Calculated properties

At the LAK on r²SCAN geometries level, a Ga atom (bonded to 4 O; 3.36 Å from the defect) at an O vacancy holding one H (charge -1; as H on metal; the missing O was bonded to 2 Ga and 1 Zn; nearest metals Ga at 1.5 Å, Ga at 1.6 Å, Zn at 2.0 Å, Ga at 3.5 Å and Zn at 3.5 Å) in amorphous In-Ga-Zn oxide (In:Ga:Zn = 1:3:2) (remark: such values missed their lab check; a learned potential made the glass; metals trap two of the electrons, and in HSE06 such forms are almost never as stable as charge +1) shows a ⁷¹Ga quadrupole coupling C_Q (eQV_zz/h) of -20.7 MHz.

According to HSE06 on r²SCAN geometries, a Ga atom (bonded to 4 O; to 5 O without the defect; 2.36 Å from the defect) at an O vacancy (charge +2; the missing O was bonded to 3 Ga; nearest metals Ga at 2.4 Å, Ga at 2.7 Å, Ga at 2.8 Å, Ga at 3.0 Å and Ga at 3.0 Å) in Ga2O3 (amorphous) (remark: such values missed their lab check; a learned potential made the glass) has a ⁷¹Ga quadrupole coupling C_Q (eQV_zz/h) of -13.4 MHz.

At the LAK on r²SCAN geometries level, a Ga atom (neighbours O at 1.81, 1.89 and 1.89 Å; H at 1.59 Å; nearest metal Ga at 3.12 Å; 1.59 Å from the defect) at an O vacancy holding one H (charge +1; as H on metal; the missing O was bonded to 3 Ga; nearest metals Ga at 1.8 Å, Ga at 1.9 Å, Ga at 2.2 Å, Ga at 3.6 Å and Ga at 3.8 Å) in a-In-Ga-O (cation ratio In:Ga = 1:5) (remark: such values missed their lab check; a learned potential made the glass) shows a ⁷¹Ga quadrupole coupling C_Q (eQV_zz/h) of -14.9 MHz and an asymmetry parameter η of the electric field gradient tensor of 0.22.

According to r2SCAN, a Ga atom (bonded to 5 O at 1.85 to 2.17 Å) in amorphous oxide with a metal composition of In:Ga:Zn = 2:1:2 (quenched sample no. 5, free of defects) (remark: such values missed their lab check; a learned potential made the glass) has a ⁷¹Ga quadrupole coupling C_Q (eQV_zz/h) of -17.7 MHz and an asymmetry parameter η of the electric field gradient tensor of 0.73.